5-coordinate surface site on α-AlF₃(01-12), reaction Al* + F* + Hdmae(g) → Al(dmae)* + HF(g) (dmae = 2-dimethylaminoethoxide) at a top Al atom (originally bonded to 5 F), 1.92 nm² supercell by RPBE//r²SCAN+rVV10 (remark: not checked against measurements) => reaction energy ΔE for taking up the ligand 0.53 eV